Calculated properties

crystal; space group; case; method; remark; result
In4P3As on Ga3InAs4 at +0.5% strain, cation first, with Se–Zn pairs; -; -; VASP (PBE); positive if it keeps its carrier in the second material; "ΔE_v -0.396 eV; ΔE_CB 0.770 eV"
Ba3Ir2Ga; Cm, #8; -; r2SCAN; -; ΔE_f -0.40 eV atom⁻¹
YIr2Si2; P4/nmm; -; PBEsol; -; ΔE_f -1.10 eV atom⁻¹
CuAlTe2 (copper aluminum ditelluride); P-42m, #111; -; r²SCAN+D4; -; cell volume per atom 25.9 Å3/atom
Gd2Cu3Sn6; I4mm, #107; -; r2SCAN; -; "calculated density 8.13 g/cm3; formation energy with respect to competing phases 20 meV per atom; energy of cohesion 3.91 eV atom⁻¹; DOS at the Fermi level 0.31 per eV per atom"
ZnSnF4; P213, #198; -; r2SCAN; -; cell volume per atom 15.5 Å3/atom
TiAs2 (titanium diarsenide); Pnnm, #58; (110) surface plane; r2SCAN; -; surface formation energy 0.85 J m-2
TiC on nitride planes Al·Al·Al·Al·Al·Al·Al·Al·Al·Al·Al·Al·Al·Al on GaN at −2.4% strain, In in channel plane 3; -; -; PBEsol; planes in order from the GaN; "carrier density per unit area 19.1 10¹²/cm²; barrier height (mean) 2.34 eV; lowest buckling distance among the nitride planes 0.60 angstrom; depth of the two-dimensional electron gas 5.76 angstrom; subband splitting energy 1.18 eV"
CsSn2I5; I4/mcm, #140; -; r²SCAN+rVV10; -; computed E_g 1.66 eV
V3CrB4; Amm2, #38; -; r2SCAN; -; ΔE_f -0.79 eV atom⁻¹
VNiPt7; P312, #149; -; r2SCAN; -; "calculated density 18.57 g/cm3; formation energy with respect to competing phases 28 meV per atom; energy of cohesion 5.73 eV atom⁻¹; DOS at the Fermi level 1.01 per eV per atom"
HfO2: polar orthorhombic HfO2 with 2 O, 1 Zr and 2 H added, and 1 Hf removed, in charge state +2, structure a5bf5b; -; -; our DFT code (PBEsol); -; energy relative to the starting structure -0.08 eV
Ta2NbCl7; I4/mmm, #139; -; HSE06; -; computed minimum vertical gap between the valence and conduction bands 1.21 eV
CsScW2O8; P-3m1; -; DD-r²SCANH with spin-orbit coupling; -; DD-r2SCANH minimum direct gap minus fundamental gap 0.05 eV
xenotime yttrium phosphate; I41/amd, #141; -; r2SCAN; -; ΔE_f -3.30 eV atom⁻¹
Ba4Ca2Al9; R3m; -; r2SCAN; -; ΔE_f -0.27 eV atom⁻¹
NpAl2Si2; P-3m1, #164; -; r2SCAN; -; "maximum local magnetic moment 3.70 Bohr magnetons; absolute spin polarisation at the Fermi level 27 %"
Sr2InTaO6; P21/c; -; r2SCAN; -; ε_∞ (r2SCAN) 4.12
O3-NaCoO2; R-3m; -; r²SCAN+rVV10; -; "calculated density 5.15 g/cm3; formation energy with respect to competing phases -59 meV per atom; energy of cohesion 4.59 eV atom⁻¹"
PtGa; P63/mmc, #194; -; r2SCAN; -; "calculated density 13.04 g/cm3; formation energy with respect to competing phases -72 meV per atom; energy of cohesion 4.97 eV atom⁻¹; DOS at the Fermi level 0.23 per eV per atom"
GaAs, doped with 10^18 cm⁻³ Zn, grown at 520 °C with anion share 0.5; -; -; VASP (PBEsol); in holes, at the solubility limit; common logarithm of the doping limit per cubic centimetre 20.31
Ca in Al17Ga19N36; -; -; VASP (HSE06 on PBE+U geometries); -; "trap energy E_T − E_V 1.019 eV; barrier to non-radiative hole capture 0.125 eV; log₁₀ C_p -6.76 cm³/s; temperature position of the DLTS peak 462 K"
rhodium (111) facet at a temperature of 320 °C, a pressure of 10000 Pa and a strain of −2%; -; -; RPBE; counted from water less hydrogen; energy of adsorbed oxygen 0.71 eV
NbPSe; Immm; (001) surface; r²SCAN+rVV10; -; surface formation energy 0.76 J m-2